monoclinic HfO2 in P21/c, Tc on Hf's site, net spin 1 μB at charge -4 and 0 μB at charge -5 by r²SCAN (remark: one charge is never the lowest (negative U); an unsure charge correction; the host also self-traps holes; such values missed their lab check) -> PL band width W(0 K) for hole capture by the -5 state 0.46 eV
diamond cubic Si in Fd-3m, No. 227, N–vacancy complex (NSi–VSi), spin state with total moment 1 μB for defect charge 0 and 0 μB for defect charge -1 by HISS (remark: the spin is unsure; such values missed their lab check) -> PL band width W(0 K) for hole capture by the -1 state 0.11 eV
4H-SiC in P63mc, No. 186, Cu atom occupying a Si lattice site (CuSi), at the h site of Si, total magnetic moment 1 μ_B for q = -2 and 0 μ_B for q = -3 by HISS (remark: such values missed their lab check) -> PL band width W(0 K) for hole capture by the -3 state 0.38 eV
beta-Si3N4, Bi atom occupying a Si lattice site (BiSi), spin state with total moment 0 μB for defect charge +1 and 1 μB for defect charge 0 by r²SCAN (remark: one charge is never the lowest (negative U); such values missed their lab check) -> emission FWHM at 0 K for electron capture in charge state +1 0.61 eV
wurtzite GaN in P63mc, K on Ga's site, net spin 2 μB at charge 0 and 1 μB at charge -1 by HISS (remark: the spin is unsure; such values missed their lab check) -> emission FWHM at 0 K for electron capture in charge state 0 0.43 eV, PL band width W(0 K) for hole capture by the -1 state 0.42 eV
m-ZrO2, Rh atom occupying a Zr lattice site (RhZr), spin state with total moment 1 μB for defect charge -2 and 0 μB for defect charge -3 by r²SCAN (remark: one charge is never the lowest (negative U); the host also self-traps holes; such values missed their lab check) -> PL band width W(0 K) for hole capture by the -3 state 0.47 eV